Computed values

| Formula | Symmetry | System | Method | Calculated bandgap [eV] | expt. |
|---|---|---|---|---|---|
| ordered In0.2Al0.8P0.6As0.4 | I-4m2 | - | r2SCAN | 1.6 | - |
| ordered Sn0.25Si0.75 | P-4m2 | at 0.5 GPa | HSE06 | 0.8 | - |
| ordered Mn3GaSn0.5Si1.5 | Cmmm | - | LDA | 0.0 | - |
| GaAl3B2P6 | P3m1 | - | r2SCAN0 | 2.5 | - |
| FePd2Cu | P4/mmm | -1.5% uniaxial strain along [001] | HSE06 | 0.0 | - |
| TiPtS2Se2 | P-3m1 | - | PBEsol+DMFT | 0.0 | - |
| wurtzite-kesterite Ag2ZnSiS4 | - | -1% uniaxial strain along [001] | r2SCAN+D3(BJ) | 2.3 | unstrained Ag2ZnSiS4 (monoclinic, Pc): band gap = 3.28 eV (direct) |
| La2Rh | R-3m | -1.6% biaxial strain in the (0001) plane | r2SCAN | 0.0 | - |
| Sc2NiZn | P4/mmm | - | PBEsol | 0.0 | - |
| Ta2WCo | Fm-3m | - | HSE06 | 0.0 | - |
| Rb3K3TeS2Se3 | R3 | +1.5% uniaxial strain along [1-100], other dimensions held | HSE06 | 1.8 | - |
| CaLaPd2Sb2 | P-3m1 | on the lattice of BaLaPd2Sb2 | LDA+U+SOC | 0.0 | - |